Simulation summary

N12 predicts that a (001)-oriented TaW2 surface (C2/m) (6.1 Å film) has a density of states within about 0.2 eV of the Fermi energy of 0.811 states/eV per atom.
HSE03 predicts that a (110) slab of AgCu3 (about 8 Å thick ({100} on the underlying cubic axes), with In for the outermost Ag) has a density of states within about 0.2 eV of the Fermi energy of 0.314 states/eV per atom.
HSE06 hybrid DFT predicts that a (0001)-oriented MgAg3Ga3 surface (R-3) (10.4 Å film) (remark: doubtful) has a density of states within about 0.2 eV of the Fermi energy of 0.278 states/eV per atom.
PBEsol+SOC gives SmCo2Ge2 (I4/mmm) a density of states within about 0.2 eV of the Fermi energy of 2.059 states/eV per atom, a maximum atom-resolved spin moment of 5.324 Bohr magnetons and a largest single-atom μ_orb (magnitude) of 1.794 Bohr magnetons.